With HISS, we obtain for V_O near the amorphous-Al2O3/ZnO(11-20) interface (0.6 Å into the ZnO from interface 2, at a site bonded to 1 Al + 3 Zn) (remark: one site in one model; a metastable level in HSE06; the same calculation in HSE06 missed its lab check) a trap energy E_T − E_V for the +2/+1 transition, with respect to the ZnO valence band of 3.35 eV and a trap energy E_T − E_V for the +1/0 transition, with respect to the ZnO valence band of 2.96 eV.